First-principles data

trigonal NaLa2BiSeS (space group P-3m1) / r2SCAN with the gap of HSE06, with independent particles / k_film(248 nm) 1.50 / optical constant n of the film at a wavelength of 248 nm 2.45
rhombohedral LiTaO2 (space group R-3m) / r2SCAN+rVV10 / difference in reflectivity between polarization directions at a wavelength of 633 nm 76 points
orthorhombic Ga3GeSbAs2 (space group Imm2) / r2SCAN+rVV10 / net magnetic moment μ 0.00 μB per atom
wurtzite-derived ZnTiN2, (320)-oriented surface / DFT (r2SCAN) (remark: may be polar) / surface formation energy 1.87 J/m2
Co2BC (space group Amm2) / DFT (r2SCAN) / ΔH_f 0.23 eV per atom
orthorhombic Ca2Sn, temperature: 600, bands: hse06, carriers: electrons, doping: 19 / AMSET without the carriers' screening of phonons (r2SCAN's bands fitted to HSE06's, with spin-orbit coupling) / AMSET-predicted Seebeck coefficient α at 600 K for 10¹⁹ cm⁻³ electron doping -356 uV/K
monoclinic TiSi39C40 (space group Cm) / hybrid DFT (HSE06) / volume per atom 10.3 Å3/atom
orthorhombic RbTi4Ge4Te4 (space group Cmmm) / DFT (r2SCAN) / volume per atom 25.1 Å3/atom
tetragonal Pr2O2S (space group I4/mmm) / r2SCAN+rVV10 (remark: 4f moments left out) / net magnetic moment μ 0.00 μB per atom
cubic NaSrHgBi (space group F-43m) / r2SCAN+rVV10 / bulk modulus 31 GPa
monoclinic KTaSb2O6 (space group Pc) / r2SCAN with the gap of HSE06, with independent particles / k_film(193 nm) 1.37 / optical constant n of the film at a wavelength of 193 nm 2.14
tetragonal Zr2Nb2Zn (space group I4/mmm) / r2SCAN, harmonic / softest optical mode frequency at the Γ point (r2SCAN, negative for an unstable mode) 97 cm-1 / highest zone-centre mode frequency from r²SCAN, neglecting LO–TO splitting 211 cm-1 / softest cell-doubling zone-boundary phonon in r2SCAN (imaginary frequencies given as negative) 40 cm-1 / max. imag. phonon freq. (r2SCAN, listed as negative, 0 if none) 0 cm-1 / phonon cutoff frequency from r2SCAN 214 cm-1 / r²SCAN mean phonon frequency 143 cm-1
tetragonal Ba3Hf2O7 (space group I4/mmm) / hybrid DFT (HSE06) / calculated smallest direct band-gap energy E_g,dir 5.29 eV / calculated band gap with SOC 5.17 eV
orthorhombic VO (space group Pmmn) / r2SCAN+U / calculated smallest direct band-gap energy E_g,dir 2.70 eV
hexagonal MgHfB4 (space group P6/mmm) / DFT (r2SCAN) / ΔH_f -0.60 eV per atom
LiZnNbO4 (space group Imma) / r2SCANh / ΔH_f -2.40 eV per atom
orthorhombic BaThTe3 (space group Pnma), temperature: 300 / Boltzmann equation in PET-MAD, on a structure that the potential relaxed and DFT didn't / direction-averaged lattice thermal conductivity at 300 K from the phonon BTE with a machine-learning interatomic potential 0.87 W/m-K / lattice thermal conductivity along the most conductive direction at 300 K from the Boltzmann transport equation with a machine-learned potential 0.98 W/m-K / κ_L along the lowest-κ direction at 300 K (MLIP, BTE) 0.81 W/m-K / κ_L,max/κ_L,min at 300 K (MLIP, BTE) 1.21 / directionally averaged lattice thermal conductivity κ_L of the isotopically pure crystal at 300 K from the phonon BTE with an ML potential 0.88 W/m-K / MLIP-predicted mean relative line width of the phonon modes at 300 K from the Peierls-Boltzmann equation 2.80 %
trigonal ordered Ge0.5Si0.5N (space group P3m1), (0001)-oriented surface / r2SCAN+rVV10 (remark: may be polar) / surface formation energy 0.27 J/m2
KNaLi2Mg2Si2S8 (space group Pca21), (012) surface / r2SCAN+rVV10 / surface formation energy 0.50 J/m2
rhombohedral Na8(NO3)6(O2) (space group R-3) / hybrid DFT (HSE06) / calculated energy gap 3.33 eV
orthorhombic MgInAlS4 (space group Imma) / r2SCAN+rVV10 / volume per atom 20.2 Å3/atom
LaMoO3 (space group Pnma), gap: HSE06, wavelength: 589, thickness: 500 / an independent-particle absorption spectrum (r2SCAN+U, shifted to HSE06's gap) / calculated energy of the absorption threshold above the fundamental gap 0.30 eV / real part of the complex refractive index at 589 nm 2.44 / birefringence Δn at 589 nm 0.049
monoclinic Hg2WO4 (space group C2/c) / r2SCAN with independent particles and HSE06's gap, at long wavelengths / static birefringence Δn (IPA) 0.500 / static refractive index in the independent-particle approximation 2.28
monoclinic InSb3S6 (space group C2/m) / r2SCAN+rVV10 / density 4.65 g cm⁻³ / formation energy with respect to competing phases 81 meV/atom / E_coh per atom 3.31 eV per atom